Simulation summary

## Co4Ni8Y in C2/m, neutral vacant Ni site (10-fold site), 26-atom host supercell, chemical potentials taken from the elemental phases
r2SCAN meta-GGA results
remark: doubtful: it includes the strain energy of another functional's geometry
formation energy: 1.1 eV